Relaxed structures from a DFT study of Ag at the coincidence interface of Mo(110) with Ti(0001)

They can include metastable forms and reference structures, such as a clean host or a free molecule. Learned potentials proposed many of the starting structures, and made any amorphous part.

A periodic cell (AgMo89Ti56), relaxed in r2SCAN with the first 29 atoms held:
146
Lattice="0 7.7175 0 -13.6428 0 0 -0.4604 0.2847 22.5876" pbc="T T T"
Ti -8.291 3.054 19.287
Ti -9.329 5.986 19.28
Ti -10.351 1.197 19.369
Ti -13.25 1.734 19.386
Ti -2.464 1.994 19.376
Ti -5.329 2.305 19.384
Ti -11.328 4.028 19.397
Ti -0.557 4.403 19.378
Ti -3.414 4.654 19.372
Ti -6.286 5.035 19.383
Ti -12.299 6.763 19.404
Ti -1.513 7.059 19.379
Ti -4.371 7.33 19.373
Ti -7.268 7.846 19.357
Mo -0.627 0.633 21.62
Mo -8.83 0.688 21.631
Mo -3.367 0.73 21.611
Mo -9.736 3.237 21.642
Mo -1.538 3.235 21.611
Mo -4.283 3.332 21.618
Mo -13.357 5.752 21.632
Mo -2.453 5.841 21.608
Mo -7.922 5.859 21.638
Mo -5.194 5.923 21.632
Mo -11.559 0.61 21.684
Mo -6.092 0.772 21.662
Mo -12.452 3.169 21.651
Mo -7.003 3.317 21.664
Mo -10.648 5.784 21.671
Mo -4.722 1.7 1.249
Mo -1.994 1.684 1.232
Mo -0.176 4.242 1.239
Mo -2.904 4.265 1.233
Mo -3.813 6.842 1.237
Mo -1.087 6.822 1.235
Mo -12.911 1.667 1.252
Mo -10.168 1.656 1.284
Mo -7.455 1.699 1.297
Mo -11.082 4.229 1.269
Mo -8.362 4.256 1.301
Mo -5.638 4.278 1.259
Mo -11.999 6.805 1.263
Mo -9.263 6.81 1.296
Mo -6.549 6.852 1.275
Mo -11.096 0.385 3.487
Mo -8.359 0.384 3.483
Mo -5.616 0.387 3.485
Mo -2.905 0.398 3.484
Mo -0.179 0.381 3.476
Mo -12.004 2.954 3.48
Mo -9.273 2.966 3.49
Mo -6.527 2.961 3.481
Mo -3.802 2.965 3.475
Mo -1.088 2.958 3.476
Mo -12.915 5.526 3.476
Mo -10.178 5.528 3.499
Mo -7.441 5.536 3.487
Mo -4.705 5.543 3.47
Mo -1.993 5.534 3.475
Mo -7.453 1.641 5.669
Mo -12.914 1.664 5.717
Mo -10.184 1.662 5.707
Mo -4.725 1.687 5.742
Mo -1.987 1.66 5.715
Mo -11.099 4.242 5.706
Mo -8.336 4.224 5.729
Mo -2.894 4.242 5.716
Mo -0.18 4.231 5.718
Mo -5.605 4.275 5.674
Mo -12.007 6.808 5.714
Mo -9.271 6.809 5.706
Mo -6.528 6.814 5.706
Mo -3.798 6.815 5.721
Mo -1.085 6.808 5.721
Mo -11.074 0.343 7.92
Mo -8.352 0.419 7.907
Mo -11.99 2.919 7.935
Mo -9.325 2.945 7.902
Ag -6.521 2.964 7.946
Mo -12.897 5.495 7.946
Mo -10.168 5.512 7.898
Mo -7.477 5.585 7.918
Mo -5.608 0.334 7.951
Mo -2.898 0.36 7.966
Mo -0.169 0.361 7.955
Mo -1.073 2.931 7.962
Mo -3.733 2.951 7.96
Mo -4.726 5.49 7.954
Mo -1.985 5.52 7.969
Mo -12.889 1.569 10.139
Mo -4.747 1.742 10.132
Mo -11.081 4.182 10.137
Mo -8.327 4.24 10.099
Mo -12.001 6.727 10.121
Mo -6.516 6.867 10.118
Mo -10.164 1.633 10.171
Mo -7.459 1.602 10.172
Mo -1.988 1.635 10.185
Mo -13.804 4.147 10.162
Mo -2.896 4.239 10.183
Mo -5.624 4.34 10.197
Mo -9.266 6.788 10.16
Mo -3.805 6.842 10.183
Mo -1.07 6.751 10.176
Ti -2.905 0.399 12.411
Ti -5.758 0.688 12.383
Ti -11.757 2.329 12.427
Ti -1.003 2.777 12.424
Ti -3.866 3.055 12.407
Ti -6.731 3.405 12.39
Ti -12.719 5.089 12.412
Ti -1.944 5.451 12.421
Ti -4.796 5.743 12.447
Ti -7.707 6.186 12.386
Ti -13.685 7.806 12.42
Ti -8.737 1.357 12.537
Ti -9.719 4.24 12.491
Ti -10.763 7.184 12.468
Ti -7.316 0.31 14.714
Ti -13.259 1.621 14.748
Ti -2.493 2.033 14.734
Ti -5.409 2.495 14.696
Ti -8.328 3.179 14.737
Ti -11.366 3.878 14.745
Ti -0.56 4.343 14.74
Ti -3.449 4.74 14.742
Ti -6.385 5.249 14.698
Ti -9.359 6.05 14.725
Ti -12.317 6.606 14.75
Ti -1.532 7.05 14.735
Ti -4.412 7.488 14.729
Ti -10.403 1.123 14.755
Ti -5.758 0.804 17.047
Ti -6.683 3.531 17.043
Ti -7.65 6.262 17.046
Ti -2.885 0.379 17.061
Ti -8.665 1.31 17.065
Ti -11.684 2.146 17.095
Ti -0.962 2.678 17.062
Ti -3.856 3.074 17.054
Ti -9.707 4.176 17.056
Ti -12.649 4.915 17.096
Ti -1.921 5.395 17.056
Ti -4.811 5.797 17.05
Ti -10.721 7.043 17.078
Ti -13.633 7.66 17.078

A slab (AgMo90Ti56, net moment 13.9 μB), relaxed in r2SCAN with the first 29 atoms held:
147
Lattice="0 7.7175 0 -13.6428 0 0 0 0 33.23" pbc="T T F"
Ti -8.291 3.054 13.339
Ti -9.329 5.986 13.331
Ti -7.268 0.128 13.408
Ti -10.351 1.197 13.42
Ti -13.25 1.734 13.438
Ti -2.464 1.994 13.427
Ti -5.329 2.305 13.435
Ti -11.328 4.028 13.448
Ti -0.557 4.403 13.429
Ti -3.414 4.654 13.423
Ti -6.286 5.035 13.434
Ti -1.513 7.059 13.43
Ti -4.371 7.33 13.424
Ti -12.299 6.763 13.455
Mo -11.559 0.61 15.735
Mo -0.627 0.633 15.671
Mo -8.83 0.688 15.682
Mo -3.367 0.73 15.662
Mo -6.092 0.772 15.713
Mo -12.452 3.169 15.702
Mo -9.736 3.237 15.693
Mo -1.538 3.235 15.662
Mo -7.003 3.317 15.715
Mo -4.283 3.332 15.669
Mo -13.357 5.752 15.683
Mo -10.648 5.784 15.722
Mo -2.453 5.841 15.659
Mo -7.922 5.859 15.689
Mo -5.194 5.923 15.683
Ag -10.679 5.334 4.535
Ti -2.853 0.36 6.49
Ti -5.788 0.859 6.535
Ti -11.588 2.069 6.518
Ti -0.877 2.59 6.534
Ti -3.814 3.102 6.48
Ti -6.759 3.61 6.514
Ti -12.591 4.814 6.538
Ti -1.878 5.331 6.516
Ti -4.818 5.836 6.511
Ti -7.786 6.368 6.469
Ti -13.545 7.546 6.497
Ti -8.707 1.447 6.564
Ti -9.621 4.175 6.722
Ti -10.631 7.046 6.662
Ti -7.381 0.324 8.711
Ti -13.198 1.512 8.705
Ti -2.492 2.04 8.687
Ti -5.379 2.571 8.684
Ti -0.57 4.282 8.725
Ti -3.472 4.774 8.694
Ti -6.427 5.321 8.677
Ti -1.516 7.035 8.684
Ti -4.42 7.515 8.696
Ti -10.303 1.088 8.8
Ti -8.241 3.072 8.812
Ti -11.357 3.751 8.779
Ti -9.302 5.955 8.812
Ti -12.284 6.5 8.759
Ti -2.875 0.363 11.103
Ti -5.751 0.807 11.094
Ti -0.942 2.64 11.113
Ti -3.824 3.068 11.105
Ti -6.65 3.535 11.111
Ti -9.696 4.126 11.132
Ti -1.913 5.377 11.106
Ti -4.797 5.788 11.102
Ti -7.625 6.253 11.127
Ti -10.717 7.009 11.15
Ti -13.625 7.624 11.132
Ti -8.64 1.279 11.163
Ti -11.688 2.102 11.159
Ti -12.635 4.881 11.154
Mo -10.629 1.949 17.925
Mo -13.37 1.958 17.889
Mo -7.923 1.991 17.934
Mo -5.19 1.994 17.886
Mo -2.457 1.977 17.867
Mo -11.542 4.519 17.91
Mo -8.824 4.549 17.943
Mo -0.636 4.533 17.875
Mo -6.104 4.572 17.895
Mo -3.368 4.557 17.866
Mo -12.459 7.097 17.902
Mo -9.724 7.104 17.941
Mo -7.016 7.144 17.914
Mo -4.278 7.135 17.875
Mo -1.547 7.112 17.869
Mo -11.558 0.685 20.131
Mo -8.821 0.688 20.137
Mo -6.088 0.692 20.123
Mo -3.365 0.694 20.108
Mo -0.642 0.682 20.112
Mo -12.466 3.253 20.123
Mo -9.736 3.263 20.138
Mo -6.996 3.261 20.131
Mo -4.273 3.27 20.111
Mo -1.551 3.259 20.108
Mo -13.375 5.824 20.117
Mo -10.649 5.833 20.136
Mo -7.907 5.832 20.136
Mo -5.181 5.841 20.115
Mo -2.457 5.835 20.106
Mo -2.457 1.975 22.346
Mo -3.364 4.548 22.345
Mo -0.641 4.548 22.347
Mo -4.273 7.12 22.347
Mo -1.55 7.12 22.346
Mo -13.376 1.975 22.35
Mo -10.644 1.974 22.361
Mo -7.912 1.975 22.36
Mo -5.181 1.975 22.352
Mo -11.555 4.547 22.36
Mo -8.822 4.547 22.36
Mo -6.091 4.548 22.356
Mo -12.466 7.12 22.355
Mo -9.733 7.119 22.361
Mo -7.002 7.121 22.359
Mo -11.556 0.689 24.595
Mo -8.823 0.689 24.599
Mo -6.09 0.688 24.594
Mo -3.365 0.689 24.588
Mo -0.64 0.689 24.589
Mo -12.466 3.262 24.593
Mo -9.734 3.261 24.599
Mo -7 3.261 24.596
Mo -4.273 3.261 24.59
Mo -1.549 3.261 24.587
Mo -13.375 5.834 24.591
Mo -10.646 5.834 24.597
Mo -7.911 5.834 24.598
Mo -5.181 5.833 24.592
Mo -2.457 5.834 24.587
Mo -13.375 1.978 26.719
Mo -10.645 1.978 26.72
Mo -7.912 1.973 26.72
Mo -5.181 1.972 26.718
Mo -2.457 1.975 26.718
Mo -8.823 4.547 26.719
Mo -6.091 4.544 26.719
Mo -3.364 4.546 26.718
Mo -11.556 4.551 26.72
Mo -0.641 4.551 26.718
Mo -12.466 7.123 26.719
Mo -9.734 7.122 26.719
Mo -7.001 7.117 26.72
Mo -4.272 7.117 26.718
Mo -1.549 7.122 26.718

A slab (AgMo90Ti56, net moment 13.9 μB), relaxed in r2SCAN with the first 29 atoms held:
147
Lattice="0 7.7175 0 -13.6428 0 0 0 0 33.23" pbc="T T F"
Ti -8.291 3.054 13.339
Ti -9.329 5.986 13.331
Ti -7.268 0.128 13.408
Ti -10.351 1.197 13.42
Ti -13.25 1.734 13.438
Ti -2.464 1.994 13.427
Ti -5.329 2.305 13.435
Ti -11.328 4.028 13.448
Ti -0.557 4.403 13.429
Ti -3.414 4.654 13.423
Ti -6.286 5.035 13.434
Ti -1.513 7.059 13.43
Ti -4.371 7.33 13.424
Ti -12.299 6.763 13.455
Mo -11.559 0.61 15.735
Mo -0.627 0.633 15.671
Mo -8.83 0.688 15.682
Mo -3.367 0.73 15.662
Mo -6.092 0.772 15.713
Mo -12.452 3.169 15.702
Mo -9.736 3.237 15.693
Mo -1.538 3.235 15.662
Mo -7.003 3.317 15.715
Mo -4.283 3.332 15.669
Mo -13.357 5.752 15.683
Mo -10.648 5.784 15.722
Mo -2.453 5.841 15.659
Mo -7.922 5.859 15.689
Mo -5.194 5.923 15.683
Ag -4.248 1.379 4.419
Ti -4.769 5.867 6.45
Ti -2.828 0.339 6.537
Ti -8.684 1.419 6.545
Ti -11.612 2.016 6.549
Ti -0.91 2.562 6.484
Ti -3.812 3.126 6.516
Ti -6.71 3.617 6.475
Ti -12.583 4.777 6.547
Ti -1.866 5.334 6.514
Ti -7.717 6.386 6.529
Ti -13.56 7.531 6.519
Ti -5.815 0.855 6.577
Ti -9.645 4.185 6.564
Ti -10.624 6.966 6.583
Ti -13.231 1.522 8.707
Ti -2.49 2.047 8.704
Ti -5.395 2.565 8.707
Ti -8.29 3.112 8.714
Ti -11.276 3.73 8.74
Ti -0.56 4.253 8.701
Ti -3.464 4.809 8.702
Ti -6.357 5.317 8.668
Ti -12.26 6.494 8.733
Ti -1.492 7.004 8.723
Ti -4.433 7.507 8.711
Ti -7.409 0.334 8.759
Ti -10.295 0.99 8.753
Ti -9.3 5.887 8.753
Ti -2.873 0.359 11.101
Ti -5.744 0.804 11.104
Ti -0.938 2.634 11.113
Ti -3.833 3.071 11.104
Ti -6.682 3.534 11.098
Ti -9.684 4.13 11.142
Ti -12.626 4.869 11.146
Ti -1.904 5.36 11.107
Ti -4.799 5.789 11.098
Ti -7.641 6.253 11.124
Ti -10.687 6.992 11.144
Ti -13.602 7.621 11.134
Ti -8.658 1.315 11.156
Ti -11.671 2.089 11.155
Mo -10.629 1.95 17.925
Mo -13.37 1.958 17.889
Mo -7.923 1.991 17.934
Mo -5.19 1.994 17.886
Mo -2.457 1.977 17.867
Mo -11.542 4.519 17.91
Mo -8.825 4.549 17.943
Mo -0.636 4.533 17.875
Mo -6.104 4.572 17.895
Mo -3.368 4.558 17.867
Mo -12.459 7.097 17.902
Mo -9.724 7.104 17.941
Mo -7.016 7.144 17.913
Mo -4.278 7.135 17.875
Mo -1.547 7.113 17.87
Mo -11.558 0.685 20.131
Mo -8.821 0.688 20.137
Mo -6.088 0.692 20.123
Mo -3.365 0.694 20.108
Mo -0.642 0.682 20.112
Mo -12.466 3.253 20.123
Mo -9.736 3.263 20.138
Mo -6.996 3.261 20.131
Mo -4.273 3.27 20.111
Mo -1.551 3.259 20.108
Mo -13.375 5.824 20.117
Mo -10.649 5.834 20.136
Mo -7.907 5.832 20.136
Mo -5.181 5.841 20.115
Mo -2.457 5.835 20.106
Mo -2.457 1.975 22.345
Mo -3.364 4.548 22.345
Mo -0.642 4.548 22.347
Mo -4.273 7.12 22.347
Mo -1.55 7.12 22.346
Mo -13.376 1.975 22.35
Mo -10.644 1.974 22.361
Mo -7.912 1.975 22.36
Mo -5.181 1.975 22.352
Mo -11.555 4.547 22.36
Mo -8.822 4.547 22.36
Mo -6.091 4.548 22.356
Mo -12.466 7.12 22.355
Mo -9.733 7.119 22.361
Mo -7.001 7.121 22.359
Mo -11.556 0.689 24.595
Mo -8.823 0.689 24.599
Mo -6.09 0.688 24.594
Mo -3.365 0.689 24.588
Mo -0.64 0.689 24.589
Mo -12.466 3.262 24.593
Mo -9.734 3.261 24.599
Mo -7 3.261 24.596
Mo -4.273 3.261 24.59
Mo -1.549 3.261 24.587
Mo -13.375 5.834 24.591
Mo -10.646 5.834 24.597
Mo -7.912 5.834 24.598
Mo -5.181 5.833 24.591
Mo -2.457 5.834 24.587
Mo -13.375 1.978 26.719
Mo -10.645 1.978 26.72
Mo -7.912 1.973 26.72
Mo -5.182 1.972 26.718
Mo -2.457 1.975 26.718
Mo -8.823 4.547 26.719
Mo -6.091 4.544 26.719
Mo -3.364 4.546 26.718
Mo -11.556 4.55 26.72
Mo -0.641 4.551 26.718
Mo -12.466 7.123 26.719
Mo -9.734 7.122 26.719
Mo -7.001 7.117 26.719
Mo -4.272 7.117 26.718
Mo -1.549 7.122 26.718

A slab (AgMo89Ti56, net moment 15.3 μB), relaxed in r2SCAN with the first 29 atoms held:
146
Lattice="0 7.7175 0 -13.6428 0 0 0 0 33.23" pbc="T T F"
Ti -8.291 3.054 13.339
Ti -9.329 5.986 13.331
Ti -7.268 0.128 13.408
Ti -10.351 1.197 13.42
Ti -13.25 1.734 13.438
Ti -2.464 1.994 13.427
Ti -5.329 2.305 13.435
Ti -11.328 4.028 13.448
Ti -0.557 4.403 13.429
Ti -3.414 4.654 13.423
Ti -6.286 5.035 13.434
Ti -1.513 7.059 13.43
Ti -4.371 7.33 13.424
Ti -12.299 6.763 13.455
Mo -11.559 0.61 15.735
Mo -0.627 0.633 15.671
Mo -8.83 0.688 15.682
Mo -3.367 0.73 15.662
Mo -6.092 0.772 15.713
Mo -12.452 3.169 15.702
Mo -9.736 3.237 15.693
Mo -1.538 3.235 15.662
Mo -7.003 3.317 15.715
Mo -4.283 3.332 15.669
Mo -13.357 5.752 15.683
Mo -10.648 5.784 15.722
Mo -2.453 5.841 15.659
Mo -7.922 5.859 15.689
Mo -5.194 5.923 15.683
Ti -2.846 0.355 6.503
Ti -5.771 0.869 6.512
Ti -8.691 1.436 6.549
Ti -0.887 2.576 6.523
Ti -3.816 3.099 6.498
Ti -6.745 3.624 6.518
Ti -12.584 4.787 6.544
Ti -1.868 5.324 6.513
Ti -4.791 5.841 6.506
Ti -7.72 6.387 6.53
Ti -13.558 7.543 6.534
Ti -11.606 2.021 6.558
Ti -9.655 4.205 6.57
Ti -10.627 6.973 6.572
Ti -7.358 0.355 8.717
Ti -13.22 1.525 8.728
Ti -2.49 2.038 8.696
Ti -5.396 2.557 8.691
Ti -8.325 3.121 8.737
Ti -11.281 3.737 8.743
Ti -0.55 4.274 8.715
Ti -3.461 4.776 8.698
Ti -6.381 5.313 8.698
Ti -12.252 6.492 8.735
Ti -1.523 7.016 8.702
Ti -4.43 7.522 8.695
Ti -10.294 0.976 8.756
Ti -9.306 5.912 8.755
Ti -2.871 0.362 11.104
Ti -5.747 0.803 11.102
Ti -0.94 2.64 11.117
Ti -3.835 3.07 11.105
Ti -6.679 3.532 11.102
Ti -9.682 4.141 11.144
Ti -1.906 5.367 11.109
Ti -4.793 5.791 11.105
Ti -7.641 6.265 11.125
Ti -13.609 7.619 11.135
Ti -8.656 1.308 11.153
Ti -11.661 2.093 11.158
Ti -12.624 4.87 11.151
Ti -10.696 6.998 11.151
Mo -10.629 1.949 17.927
Mo -13.368 1.957 17.89
Mo -7.925 1.991 17.936
Mo -5.192 1.993 17.885
Mo -2.456 1.977 17.866
Mo -11.539 4.518 17.911
Mo -8.826 4.548 17.945
Mo -0.633 4.533 17.878
Mo -6.105 4.571 17.892
Mo -3.368 4.557 17.865
Mo -12.457 7.096 17.904
Mo -9.728 7.104 17.942
Mo -7.018 7.142 17.916
Mo -4.279 7.134 17.873
Mo -1.547 7.113 17.866
Mo -11.555 0.686 20.14
Mo -8.823 0.688 20.139
Mo -6.089 0.691 20.121
Mo -3.365 0.692 20.103
Mo -0.637 0.679 20.113
Mo -12.464 3.252 20.124
Mo -9.738 3.26 20.147
Mo -7.001 3.262 20.132
Mo -4.274 3.27 20.106
Mo -1.55 3.258 20.105
Mo -13.376 5.822 20.112
Mo -10.648 5.833 20.144
Mo -7.906 5.833 20.13
Mo -5.182 5.839 20.111
Mo -2.456 5.835 20.101
Mo -5.181 1.971 22.342
Mo -2.457 1.976 22.335
Mo -3.365 4.548 22.333
Mo -0.634 4.551 22.344
Mo -4.272 7.116 22.335
Mo -1.548 7.122 22.341
Mo -13.375 1.98 22.352
Mo -10.644 1.972 22.366
Mo -7.912 1.968 22.362
Mo -11.558 4.549 22.364
Mo -8.825 4.536 22.369
Mo -6.093 4.542 22.352
Mo -12.462 7.127 22.364
Mo -9.73 7.113 22.367
Mo -7.009 7.114 22.357
Mo -11.559 0.684 24.584
Mo -8.834 0.69 24.614
Mo -6.084 0.671 24.57
Mo -3.368 0.69 24.579
Mo -0.646 0.7 24.59
Mo -6.995 3.246 24.596
Mo -12.453 3.258 24.608
Mo -9.731 3.265 24.587
Mo -4.27 3.255 24.58
Mo -1.555 3.274 24.563
Mo -13.378 5.849 24.584
Mo -10.645 5.832 24.606
Mo -7.908 5.815 24.591
Mo -5.182 5.828 24.578
Mo -2.456 5.835 24.573
Mo -7.792 1.928 26.708
Mo -13.495 2.018 26.707
Mo -5.178 1.964 26.723
Mo -2.458 1.977 26.722
Mo -8.847 4.519 26.717
Mo -6.095 4.548 26.698
Mo -3.357 4.524 26.702
Mo -11.631 4.64 26.703
Mo -0.638 4.564 26.721
Mo -9.658 7.025 26.703
Mo -12.442 7.146 26.716
Mo -7.004 7.098 26.724
Mo -4.28 7.135 26.702
Mo -1.544 7.114 26.697
Ag -10.645 1.973 27.069
